{"formula": "Li8CdGa2", "sg": "No. 166", "xc": "r2SCAN", "intraband plasma frequency [eV]": 5.63, "rms electron group velocity at EF [×10⁵ m/s]": 7.63, "ρ0 × λ [×10⁻¹⁶ Ω m²]": 12.4, "smallest principal plasma frequency [eV]": 5.52, "maximum Drude plasma frequency [eV]": 5.69, "best-axis ρλ [×10⁻¹⁶ Ω m²]": 12.0}
{"formula": "YNi3Be2", "sg": "No. 191", "xc": "r2SCAN", "intraband plasma frequency [eV]": 4.88, "rms electron group velocity at EF [×10⁵ m/s]": 5.14, "ρ0 × λ [×10⁻¹⁶ Ω m²]": 11.4, "smallest principal plasma frequency [eV]": 3.63, "maximum Drude plasma frequency [eV]": 6.72, "best-axis ρλ [×10⁻¹⁶ Ω m²]": 6.99}